DFT results

Formula  Symmetry  System  Method  Remark  ΔE_sub [eV]
ordered Hf₀.₅Ti₀.₅C  Pmmn, orthorhombic  Mo_{Ti} defect, 1 in 8  GGA-PBEsol  doubtful: it includes the strain energy of another functional's geometry  1.27